First-principles data

r²SCAN predicts that a neutral O vacancy (V_O) (next to 4 Y) in Y2Ni2O7 (space group #227) (vs. pure elements, 44 atoms/cell) has a defect formation enthalpy ΔHf of 5.02 eV. r2SCAN+SOC predicts that a neutral Ga vacancy in MgHfRhGa (space group F-43m) (32-atom cell, from the pure elements) (remark: doubtful: it includes the strain energy of another functional's geometry) has a defect formation enthalpy ΔHf of 1.15 eV. GGA-PBEsol predicts that a neutral native Ge interstitial (Ge_i) in Au4GeBi2 (space group #11) (vs. pure elements, 28 atoms/cell) has a defect formation enthalpy ΔHf of 0.42 eV. PET-OMat-S (machine-learned potential) predicts that a neutral Al vacancy (V_Al) (site 1 of 4) in Ni2CuAl4 (space group #160) (vs. pure elements, 28 atoms/cell) has a defect formation enthalpy ΔHf of 1.68 eV. GGA-PBEsol predicts that neutral Xe at an interstitial site (Xe_i) in Sc2ZrO (space group #65) (vs. pure elements, 36 atoms/cell) has a defect formation enthalpy ΔHf of 7.03 eV. r²SCAN gives a neutral Ba vacancy (V_Ba) in ordered Ba0.5Sr0.125Ca0.375 (space group #123) (vs. pure elements, 32 atoms/cell) a defect formation enthalpy ΔHf of 1.22 eV. HSE06+D3(BJ) gives a neutral Br vacancy (V_Br) in TaOCl2Br (space group #12) (vs. pure elements, 30 atoms/cell) (remark: doubtful: it includes the strain energy of another functional's geometry) a defect formation enthalpy ΔHf of 2.69 eV. r2SCAN+D3(BJ)-ATM+SOC predicts that a neutral As-on-Ca antisite defect (As_Ca) in Ca2Pd3AgAs4 (space group #115) (vs. pure elements, 40 atoms/cell) (remark: doubtful: it includes the strain energy of another functional's geometry) has a defect formation enthalpy ΔHf of 4.09 eV. rVV10 predicts that a neutral Te-on-S antisite defect (Te_S) (site 3 of 3) in Mo3ReS6Te2 (space group #25) (vs. pure elements, 24 atoms/cell) has a defect formation enthalpy ΔHf of 1.20 eV. GGA-PBEsol predicts that a neutral Ni vacancy (V_Ni) (next to 4 Fe and 8 Ni) in FePd2Ni5 (space group #139) (vs. pure elements, 32 atoms/cell) has a defect formation enthalpy ΔHf of 2.02 eV. GGA-PBEsol predicts that a neutral native N interstitial (N_i) in YSc2InN4 (space group #47) (vs. pure elements, 32 atoms/cell) has a defect formation enthalpy ΔHf of 2.23 eV. HSE gives a neutral native In interstitial (In_i) in La14InSn (space group #123) (vs. pure elements, 32 atoms/cell) (remark: doubtful: it includes the strain energy of another functional's geometry) a defect formation enthalpy ΔHf of -0.08 eV. HSE gives a neutral O vacancy (Vac_O) (next to 2 Hf and 1 V) in Hf2TiVO8 (space group #47) (vs. pure elements, 36 atoms/cell) (remark: doubtful: it includes the strain energy of another functional's geometry) a defect formation enthalpy ΔHf of 4.75 eV. PET-OMat-S (machine-learned potential) gives neutral H at an interstitial site (H_i) in Zr7Te (space group #225) (supercell of 32 atoms, under zirconium-rich conditions) a defect formation enthalpy ΔHf of -0.48 eV. r2SCAN-L gives a neutral Zr-on-Hf antisite defect (Zr_Hf) in HfZr2MoC4 (space group #160) (vs. pure elements, 32 atoms/cell) (remark: doubtful: it includes the strain energy of another functional's geometry) a defect formation enthalpy ΔHf of 0.13 eV. HSE gives a neutral Se vacancy (site 1 of 2) in Pd3NiSe6 (space group R3) (30-atom cell, from the pure elements) (remark: doubtful: it includes the strain energy of another functional's geometry) a defect formation enthalpy ΔHf of 0.73 eV. r2SCAN+D4 predicts that a neutral F vacancy (V_F) in Na3PoF (space group #221) (vs. pure elements, 40 atoms/cell) has a defect formation enthalpy ΔHf of 6.45 eV. r2SCAN+SOC predicts that a neutral Ti-on-Pd antisite defect (Ti_Pd) (site 3 of 5) in ordered Zr0.5Ti0.5Pd7 (space group #123) (vs. pure elements, 32 atoms/cell) (remark: doubtful: it includes the strain energy of another functional's geometry) has a defect formation enthalpy ΔHf of -2.26 eV. GGA-PBEsol gives a neutral Au vacancy (V_Au) in Mg3La3PdAu2 (space group #157) (vs. pure elements, 54 atoms/cell) a defect formation enthalpy ΔHf of 2.24 eV. r²SCAN predicts that a neutral Ge vacancy (V_Ge) in Y3GeC (space group #63) (vs. pure elements, 30 atoms/cell) has a defect formation enthalpy ΔHf of 2.77 eV. GGA-PBEsol predicts that a neutral Zr-on-Hf antisite defect (Zr_Hf) in Hf3Zr3NiSb2 (space group #157) (vs. pure elements, 27 atoms/cell) has a defect formation enthalpy ΔHf of -0.02 eV. r²SCAN predicts that a neutral Te vacancy (site 4 of 5) in Zn6SeTe5 (space group Pm) (24-atom cell, from the pure elements) has a defect formation enthalpy ΔHf of 3.64 eV. SevenNet-l3i5 (machine-learned potential) gives a neutral Mn-on-Ni antisite defect (Mn_Ni) in Mn3Fe3Ni (space group #160) (vs. pure elements, 28 atoms/cell) a defect formation enthalpy ΔHf of -0.06 eV. SevenNet-0+D3(BJ) (machine-learned potential) gives a neutral Bi vacancy in Sr2Bi2O5 (space group P21/c) (36-atom cell, from the pure elements) a defect formation enthalpy ΔHf of 5.02 eV.